Simulation summary

1. MgCdS2 (#156): r2SCAN meta-GGA volume per atom 24 Å^3/atom
2. AcAlIrO6 (#149): r2SCAN meta-GGA volume per atom 13 Å^3/atom
3. Tl2Cu2I5 (#12): r2SCAN+rVV10 volume per atom 36 Å^3/atom
4. Ca4NiPt (C2/c): r2SCAN meta-GGA volume per atom 27 Å^3/atom
5. Rb3NaCu2P2 (#6): r2SCAN+rVV10 volume per atom 27 Å^3/atom
6. TiV14Mo (#65): r2SCAN meta-GGA volume per atom 14 Å^3/atom
7. dicalcium manganate (#55): r2SCAN+U volume per atom 12 Å^3/atom
8. CaZnGa4 (#63): r2SCAN meta-GGA volume per atom 19 Å^3/atom